First-principles data

* Ca2TiO4 (Pnma, #62), O vacancy (VO), direct coordinates 0.05 0.25 0.72, Wyckoff symbol 4c: r²SCAN with HSE06 band edges (remark: further charges may be stable) transition level above valence band (+2/+1) 3.04 eV, transition level below conduction band (+2/+1) 2.79 eV, transition level above valence band (+1/0) 3.63 eV, transition level below conduction band (+1/0) 2.20 eV
* GaN0.967P0.033 (P63mc), random alloy: DFT-r2SCAN mixing energy 32.4 meV/atom, interaction parameter 2.008 eV per shared site, density 6.03 g/cm³, volume above Vegard's law 0.0 %
* cubic pyrochlore yttrium pyrogermanate, Ge vacancy (VGe): r²SCAN with HSE06 band edges emission width at 300 K (electron capture at charge -3) 0.68 eV
* SrCaZnP2 (Cmc21, #36), La on the Sr site (LaSr), optimal growth conditions for forming the defect: r²SCAN with HSE06 band edges formation energy with Fermi level at valence band top (charge +1) -0.30 eV, formation energy with Fermi level at valence band top (charge 0) 0.68 eV
* KU2Se6 (Immm), (011) surface, ending in half a plane of K over Se: r²SCAN+rVV10 outer atoms move out from slab middle (K) -0.64 Å
* (10-10)-oriented FeCoAl surface (P3m1, #156), terminated by FeAl over FeCo: DFT-r2SCAN work function 4.19 eV
* YSc5N6 (C2/m, #12), S on the N site (SN), Wyckoff position 4i (0.26, 0, 0.74): DFT-HSE06 (remark: further charges may be stable) transition level above valence band (+1/0) 0.95 eV, transition level below conduction band (+1/0) 0.00 eV
* C2H10N2O6P2Zn2 (P21/c), F on O's site, site 4e at 0.43 0.73 0.2: r²SCAN+rVV10 with HSE06 band edges transition level above valence band (+1/-1) 4.05 eV, transition level below conduction band (+1/-1) 3.04 eV